- LiTlS [P3m1], +1.12% shear strain between [0001] and [1-100]: MS1 energy relative to the unstrained cell -1.601 meV/atom, shear stress -0.099 GPa
- Y2CN2O2 [P63/mmc], +2.25% uniaxial strain along [0001]: PET-OMat-S (machine-learned potential) energy relative to the unstrained cell 3.890 meV/atom, uniaxial stress, positive in tension 3.916 GPa
- 3R-WS2 [R3m], +1.2% uniaxial strain along [1-100]: GFN1-xTB (tight binding) (remark: doubtful: it relaxed to a cell whose proportions differ from the given one's by over 8%) energy relative to the unstrained cell 1.463 meV/atom, uniaxial stress, positive in tension 2.264 GPa
- SnHgAg2S2Se2 [Fmm2], +1.2% biaxial strain in the (001) plane: rVV10 energy relative to the unstrained cell 0.793 meV/atom, mean in-plane stress, positive in tension 0.393 GPa
- RbBrF2 [P63/mmc], -1% biaxial strain in the (0001) plane: SevenNet-0 (machine-learned potential) energy relative to the unstrained cell 0.329 meV/atom, mean in-plane stress, positive in tension -0.189 GPa
- 4H-SiC [P63mc], +1% biaxial strain in the (10-10) plane: PET-MAD-S 1.6 (machine-learned potential) energy relative to the unstrained cell 3.090 meV/atom, mean in-plane stress, positive in tension 4.813 GPa
- Sc2SbAsO6 [R3m], -0.8% biaxial strain in the (10-10) plane: DFT (LDA) energy relative to the unstrained cell 0.761 meV/atom, mean in-plane stress, positive in tension -1.083 GPa
- H6O2ICl [R3m], -1% biaxial strain in the (0001) plane: r²SCAN+D3(BJ) energy relative to the unstrained cell 0.262 meV/atom, mean in-plane stress, positive in tension -0.300 GPa
- V2Ru3Zn [P4/mmm], -1.6% uniaxial strain along [001]: HSE12 energy relative to the unstrained cell 3.302 meV/atom, uniaxial stress, positive in tension -4.976 GPa
- Pt2Rb3KH4 [P-4m2], -2.4% uniaxial strain along [100], other dimensions held: DFT (r2SCAN) energy relative to the unstrained cell 1.675 meV/atom, uniaxial stress, positive in tension -0.878 GPa
- Sn2Pb3Se4Te [R3m], +6.75% shear strain between [0001] and [1-100]: optB88-vdW energy relative to the unstrained cell 18.16 meV/atom, shear stress 2.833 GPa
- zinc-blende GaAs [F-43m], +4.5% shear strain between [001] and [110]: r²SCAN+SOC energy relative to the unstrained cell 8.664 meV/atom, shear stress 2.710 GPa